Calculated properties

At the r2SCAN+rVV10 level, Au_1 on Mo(211) (remark: the slab's magnetism may be an artefact) shows a distance to the nearest Mo atom (at its lowest site) of 2.67 Å, a height above the clean surface's outermost atom (at its lowest site) of 1.38 Å, a Bader charge (at its lowest site) of -0.74 e and a magnitude of its Hirshfeld spin moment (at its lowest site) of 0.01 μB.
At the LAK on r2SCAN geometries level, a Ga atom (bonded to 4 O at 1.81 to 1.88 Å) in a-In–Ga–Zn–O with cation ratio In:Ga:Zn = 2:1:3 (melt-quench model no. 5, without defects) (remark: such values missed their lab check; a learned potential made the glass) shows a quadrupole coupling C_Q of ⁷¹Ga of -18.3 MHz.